First-principles data

Within HSE06+rVV10 on r2SCAN+rVV10 geometries, one Sn atom on defect-free freestanding single-layer 1H-WSe₂ (remark: not checked against measurements; assumes that the spin changes freely) is found to have a barrier to pass through the sheet from where it lands of 4.57 eV.
Within ωB97M-V//ωB97X-D3(BJ), CF₂⁺ formation from gas-phase CHF₂ (e⁻ + CHF₂ → CF₂⁺ + H + 2e⁻) (remark: not checked against measurements) is found to have a thermochemical threshold energy at 0 K of 14.01 eV.